Ru(0001), with a quarter layer of O in hcp hollows (2×2), surface Ru atom (bonded to O and 9 Ru, and to F of the adsorbate; 1.2 Å below the adsorbate-free surface's top heavy atom; one of 3 alike) beside reacted SF4 (split into F3S (on Ru) and F (on Ru)), coverage 0.99 per nm² by r²SCAN+rVV10 (remark: other products may be lower) -> bond distance R(Ru–O) 2.02 Å, length of the shortest ruthenium–ruthenium bond 2.56 Å, Ru-Ru bond length (max) 2.86 Å, Ru–F bond length to the adsorbate 2.26 Å